Calculated properties

methylated amorphous SiO2 with 2.8 Si-CH3/nm² and 1.4 OH/nm² (model of SiOCH), reaction C2H3O2* + N2H4 → AcOH + NHNH2* at a full inhibitor layer of acetic acid (bound by AcOH + OH* → C2H3O2* + H2O; 0.7 per nm²), 1.45 nm² cell, gas at 10 Pa by transition-state theory on r2SCAN+rVV10 (remark: this method missed its lab check on layers' densities and losses; a higher saddle may lie on the way; one patch of a glass that a learned potential made; the slab may have a lower form) => log10 of the net rate per site in s⁻¹, ignoring competing reactions (150 °C) -2.8, log10 of the net rate per site in s⁻¹, ignoring competing reactions (250 °C) -2.3, log10 of the net rate per site in s⁻¹, ignoring competing reactions (350 °C) -2.0, log10 of the net rate per site in s⁻¹, ignoring competing reactions (450 °C) -1.7
clean TiN(100) surface, reaction MoO2Cl2 → MoO2Cl2* (between the inhibitors) at a full inhibitor layer of butylsilane (bound by SiH3(nBu) → SiC4H11* + ½ H2; 5.6 per nm²), 1.78 nm² cell by r2SCAN+rVV10 (remark: not checked against measurements; the reference layer relaxed to a lower form; the top may be a constrained point on the way into the layer) => transition-state energy (relative to the separated reactants) 2.66 eV, activation barrier (from the adsorbed state) 2.96 eV
a-HfO2 (6.7 OH/nm²), reaction O-H* + HfCp(OMe)3 → O-Hf(OMe)3* + CpH (HfCp(OMe)3 = (cyclopentadienyl)trimethoxohafnium) at a full inhibitor layer of (dimethylamino)trimethylsilane (bound by SiMe3(NMe2) + H* → SiC3H9* + C2H7N; 2.5 per nm²), 1.19 nm² cell, gas at 10 Pa by transition-state theory on ωB97M-V//r2SCAN+rVV10 (remark: not checked against measurements; one patch of a glass that a learned potential made; with estimated vibrations) => log10 of the net rate per site in s⁻¹, ignoring competing reactions (150 °C) -19.6, log10 of the net rate per site in s⁻¹, ignoring competing reactions (250 °C) -17.3, log10 of the net rate per site in s⁻¹, ignoring competing reactions (350 °C) -15.6
clean (0001) surface of ruthenium, reaction [C2H5O]* + RuCp2 → C5H5* + [C2H5O]Ru(C5H5) (RuCp2 = bis(cyclopentadienyl)ruthenium) at a full inhibitor layer of ethanol (bound by EtOH → C2H5O* + ½ H2; 5.7 per nm²), less one molecule per cell,, 1.57 nm² cell, gas at 10 Pa by transition-state theory on rev-vdW-DF2//r2SCAN+rVV10 (remark: not checked against measurements; a lower path may exist; an inhibitor lifts off the surface, over an unknown barrier; from a constrained structure, not a true saddle; the separated products may be too high; with estimated vibrations) => log10 of the net rate per site in s⁻¹, ignoring competing reactions (150 °C) -16.9, log10 of the net rate per site in s⁻¹, ignoring competing reactions (250 °C) -13.7, log10 of the net rate per site in s⁻¹, ignoring competing reactions (350 °C) -11.5
clean (110) surface of tungsten, reaction Hf(NEtMe)4 → C12H31HfN4* + H* (by C-H scission; Hf(NEtMe)4 = tetrakis(ethylmethylamido)hafnium) at a full inhibitor layer of butanethiol (bound by BuSH → C4H9S* + ½ H2; 6.1 per nm²), 1.48 nm² cell, gas at 10 Pa by transition-state theory on r2SCAN+rVV10 (remark: not checked against measurements; from a constrained structure, not a true saddle; the final products' energy is unknown; with estimated vibrations) => log10 of the net rate per site in s⁻¹, ignoring competing reactions (150 °C) -72.8, log10 of the net rate per site in s⁻¹, ignoring competing reactions (250 °C) -60.3, log10 of the net rate per site in s⁻¹, ignoring competing reactions (350 °C) -51.7
amorphous MoO3, OH coverage 4.1 nm⁻² (native MoOx model), (1,3-cyclohexadiene)(p-cymene)ruthenium adsorbed, 1.46 nm² cell by HSE06-D3(BJ)//r2SCAN+rVV10 (remark: not checked against measurements; one patch of a glass that a learned potential made) => molecular adsorption energy (negative if bound) -1.80 eV
clean (111) surface of copper, TiI4 adsorbed on a full inhibitor layer of aniline (bound by aniline → C6H6N* + ½ H2; 5.4 per nm²), 1.48 nm² cell by transition-state theory on optB88-vdW//r2SCAN+rVV10 (remark: not checked against measurements; with estimated vibrations) => log10 of the rate constant of molecular desorption in s⁻¹ (250 °C) 12.7